When MgIrO$_{4}$ [P2$_{1}$/c, No. 14] is calculated with r2SCAN (remark: the crystal is unstable), the energy cost of O$_{2}$ loss is -1.21 eV per molecule.
When Sr$_{2}$NiIrO$_{6}$ [I4/m, No. 87] is calculated with r2SCAN, the energy cost of O$_{2}$ loss is 3.22 eV per molecule and the first-step weight loss due to O$_{2}$ release is 2.5 %.
We ran r2SCAN+U on Li4NpO5 [I4/m] and found that its energy cost of O$_{2}$ loss is 4.80 eV per molecule and its first-step weight loss due to O$_{2}$ release is 1.5 %.
When Li$_{4}$Ni$_{3}$Sn$_{3}$Sb$_{2}$O$_{16}$ [Cm, No. 8] is calculated with r2SCAN+U (remark: the crystal is unstable), the energy cost of O$_{2}$ loss is 1.81 eV per molecule.
We ran r2SCAN+U on Na4NpO5 [I4/m] and found that its energy cost of O$_{2}$ loss is 6.63 eV per molecule and its first-step weight loss due to O$_{2}$ release is 2.0 %.
When PtGaO4 [I41md] is calculated with r2SCAN (remark: the crystal is unstable), the energy cost of O$_{2}$ loss is -0.77 eV per molecule.
When NiZr(BO$_{3}$)$_{2}$ [R-3, No. 148] is calculated with r2SCAN+U (remark: the crystal is unstable), the energy cost of O$_{2}$ loss is 4.75 eV per molecule.
When La2ZnIrO6 [P21/c] is calculated with r2SCAN (remark: the crystal is unstable), the energy cost of O$_{2}$ loss is 2.64 eV per molecule.
We ran r2SCAN+U on trititanium pentoxide [C2/m, No. 12] (remark: the crystal is unstable) and found that its energy cost of O$_{2}$ loss is 7.66 eV per molecule.
When WMoO4 [Cmmm] is calculated with r2SCAN+U, the energy cost of O$_{2}$ loss is 6.28 eV per molecule and the first-step weight loss due to O$_{2}$ release is 11.6 %.
When V$_{2}$Si$_{4}$O$_{11}$ [P-1, No. 2] is calculated with r2SCAN+U (remark: the crystal is unstable), the energy cost of O$_{2}$ loss is 4.51 eV per molecule.
When Mg$_{3}$HgO$_{4}$ [Pmn2$_{1}$, No. 31] is calculated with r2SCAN (remark: the crystal is unstable), the energy cost of O$_{2}$ loss is -0.43 eV per molecule.